r2SCAN meta-GGA gives Hf on Al's site next to a vacancy of N in wurtzite AlN in P63mc (net spin 1 μB at charge -1 and 0 μB at charge -2) an offset ΔQ of the potential energy curve minima for charge states -1 and -2 of 1.22 amu^½ Å and a ΔR_max between charge states -1 and -2 of 0.10 Å.
DD-r2SCAN gives the fluorine–barium complex (F_O–Ba_Hf) in monoclinic HfO2 (on the O site with 3 Hf neighbours at a mean 2.08 Å, net spin 1 μB at charge 0 and 0 μB at charge -1) (remark: one charge is never the lowest (negative U)) an offset ΔQ of the potential energy curve minima for charge states 0 and -1 of 5.13 amu^½ Å and a ΔR_max between charge states 0 and -1 of 0.32 Å.